DFT results

Compound, Space group, System, Theory, Result
tetragonal Fe3Co3Ni4 intermetallic, P4mm, -, GGA-PBE, density of states within about 0.2 eV of the Fermi level 0.820 states/eV per atom; spin polarisation near the Fermi level -58.77 %; largest spin moment on one atom 2.650 μB
monoclinic GeN2OSi, Cc, +3% biaxial strain in the (010) plane, PET-OMAD-S (machine-learned potential), volume 13.5 Å³ per atom